Task: estimate the HSE06 on r2SCAN geometries result for a Ga atom (bonded to 5 O; to 6 O without the defect; 2.59 Å from the defect) at interstitial H (charge -1; as a hydroxyl; nearest metals Ga at 2.4 Å, Ga at 2.6 Å, Zn at 2.6 Å, Zn at 2.8 Å and Zn at 3.0 Å) in amorphous Ga-Zn mixed oxide with a molar Ga-to-Zn ratio of 1:2 (remark: such values missed their lab check; a learned potential made the glass; metals trap two of the electrons, and in HSE06 such forms are almost never as stable as charge +1).
Answer: ⁷¹Ga quadrupole coupling C_Q (eQV_zz/h) 12.8 MHz

Task: estimate the PBEsol on HSE06 geometries result for an As dangling bond (backed by one As, one Ga and one In) with added F (charge -2; at the interface; nearest its centre are As at 1.4 Å, F at 1.4 Å and O at 2.7 Å) in a stack of Al<sub>2</sub>O<sub>3</sub>/As-terminated In<sub>0.5</sub>Ga<sub>0.5</sub>As(001) (remark: atoms' shifts narrowly missed their lab check; one small model of the interface; the alloy is an ordered stand-in; the passivant doesn't stay bonded at the defect; the defect has rebonded away from its first site).
Answer: initial-state contribution to the defect-induced O 1s binding-energy shift of an atom 3.2 Å from the defect's center -0.54 eV, initial-state contribution to the defect-induced Al 2p binding-energy shift of an atom 3.3 Å from the defect's center -0.36 eV, initial-state contribution to the defect-induced As 3d binding-energy shift of an atom 3.4 Å from the defect's center -0.52 eV, initial-state contribution to the defect-induced Ga 2p binding-energy shift of an atom 3.5 Å from the defect's center -0.56 eV, initial-state contribution to the defect-induced As 3d binding-energy shift of an atom 3.6 Å from the defect's center -0.31 eV and initial-state contribution to the defect-induced O 1s binding-energy shift of an atom 3.7 Å from the defect's center -0.82 eV

Task: estimate the r2SCAN+rVV10//rev-vdW-DF2 result for NH<sub>3</sub>* → NH<sub>2</sub>* + H* on acac-precovered Ru(10-15) (1.8 acac/nm²) (1.69 nm² cell, acac: acetylacetonate) (remark: the same calculation in rev-vdW-DF2 missed its lab check on clean surfaces' barriers; the clean surface's cell may differ in width).
Answer: change in apparent activation energy relative to the clean surface, both measured from the gas phase -0.03 eV

Task: estimate the rev-vdW-DF2 result for the band of the bend of SiH bonded to three Si (8 modes per cell) at the reacting site after the step Si-H* + Hf(MeCp)2Me(OMe) → Si-Hf(MeCp)2(OMe)* + CH4 on H-terminated Si(100)-(2×1) (one H per dimer atom) (supercell cross-section 1.2 nm²) (remark: not checked against measurements; the product may have lower forms).
Answer: integrated IR absorption intensity per cell, polarised along the surface normal 1.3 km/mol

Task: estimate the ωB97X-D3(BJ) result for the gas-phase ligand-exchange reaction TaH<sub>2</sub>F<sub>3</sub> + BH<sub>3</sub> → TaH<sub>3</sub>F<sub>2</sub> + BH<sub>2</sub>F.
Answer: reacting Ta-F bond length in reactant 1 1.87 Å, Mayer bond order in reactant 1 of the Ta–F bond involved in the reaction 1.06, q(Ta) (Hirshfeld, reactant 1) 0.84 e, length of the reacting B–H bond in the second reactant 1.20 Å, MBO of the reacting B–H bond in reactant 2 0.98 and B Hirshfeld charge (reactant 2) 0.18 e

Task: estimate the r2SCAN on HSE06 geometries result for a B-on-C substitution complexed with a Mg-on-Si substitution in 4H-silicon carbide (4H polytype, charge 0, spin 1/2, on the hexagonal site of Si and the quasi-cubic site of C, about C1 symmetry, nucleus: Mg with 3 C at 2.05 to 2.15 Å and 1 B at 2.29 Å, part of the defect, 2.15 Å from the atom with the most spin) (remark: this charge is never the stable one).
Answer: e²qQ/h for ²⁵Mg -20.1 MHz and Voronoi atomic spin population ρ 0.035 electrons

Q: What does HSE06-D3(BJ)//r2SCAN+rVV10 give for the reaction Si3H8(g) → Si2H5* + SiH3* (dissociative adsorption; Si2H5 goes to the Ge atom and SiH3 to the Sn atom) at the two atoms of one dimer (bare Ge and bare Sn) on H-terminated Ge(001)-(2×1) except at the reaction site (periodic surface cell, 2.56 nm²) (remark: not checked against measurements; one fragment hasn't reached its own site; other bonds change too)?
A: The reaction energy relative to the separated reactants is -0.83 eV.

Task: estimate the r2SCAN on r2SCAN+rVV10 geometries result for hexagonal 2H-MoTe<sub>2</sub> (P63/mmc) with Te sites 1% occupied by Se (2.6×10²⁰ dopants/cm³) (layered bulk crystal, periodic neutral dopants, pristine r2SCAN+rVV10 cell, no SOC) (remark: not checked against measurements).
Answer: conduction band velocity renormalization v/v<sub>undoped</sub> at the nominal Fermi level for one electron per dopant (corrected for Brillouin-zone folding) 0.99, spectral weight of the unfolded conduction band at the level corresponding to one electron per dopant 100 %, fraction of conduction-band weight on selenium at the level one electron per dopant would fill to 0.2 % and conduction-band character from the original atom on the dopant site before substitution, at the one-electron-per-dopant Fermi level 0.2 %

Task: estimate the HSE06-D3(BJ)//r2SCAN+rVV10 result for the reaction SiH2Cl* → SiH2* + Cl* (decomposition of an adsorbed fragment; the group's Cl moves to a surface Si atom that is three or more bonds from its site, and its Si atom bonds to a surface Si atom that is two bonds from its site) at the two atoms of one dimer (Si-SiH2Cl and Si-Cl) on otherwise clean Si(001)-2×1 with one P atom at the nearest like top-layer site not bonded to the site (periodic surface cell, 2.36 nm²) (remark: not checked against measurements; the reference surface relaxed to a lower form).
Answer: best-site reaction energy to the product, among the sites sampled -0.76 eV

Task: estimate the ωB97M-V/SMD//B3LYP-D4 result for the aqueous-phase scission of the Si-C linkage by NH<sub>2</sub>O⁻ in the Si(OSiH<sub>3</sub>)<sub>2</sub>(OH)-CH<sub>3</sub> cluster representing an organosilicate low-κ dielectric (associative pathway, 3 additional explicit waters, etchant concentration 1 mol/L) (remark: this method missed its lab check).
Answer: reactant-complex free energy at 25 °C, referenced to the free reactants -19.0 kJ mol⁻¹, Gibbs energy of the first transition state relative to the separated reactants (2 Si-O bonds form and H transfer, 25 °C) 107.1 kJ/mol, G<sub>rel</sub> of the intermediate (adduct, 25 °C, separated reactants as reference) 63.1 kJ mol⁻¹, Gibbs free energy change ΔG on going from the separated reactants to the second TS (Si–C scission and hydrogen transfer) at 25 °C 127.7 kJ mol⁻¹ and Gibbs energy ΔG of the post-reactive complex relative to the reactants at infinite separation (25 °C) -94.9 kJ mol⁻¹

Q: What does DFT-r2SCAN give for a Ti-on-Al substitution complexed with an Y-on-Al substitution in wurtzite aluminum nitride in P6<sub>3</sub>mc (charge +1, atom: Y with 5 N at 2.15 to 2.96 Å, part of the defect)?
A: The QTAIM atomic charge of Y in the ground state is 1.95 e.

Task: estimate the r2SCAN with semicore states result for an In atom (bonded to 5 O at 2.09 to 2.22 Å) in amorphous multicomponent oxide with In, Ga and Zn cations in a mole ratio of 2:1:3 (melt-quench model no. 3, without defects) (remark: such values missed their lab check, which had only other elements; a learned potential made the glass).
Answer: ¹¹⁵In NMR quadrupolar coupling parameter C_Q 89 MHz